Calculated properties

We ran DFT-LDA on Mn₃W₃Si₂ (R32) (remark: doubtful: it includes the strain energy of another functional's geometry) and found that its formation energy referenced to the Pm3̄n phases of Mn₃Si and W₃Si is 5.355 meV/atom.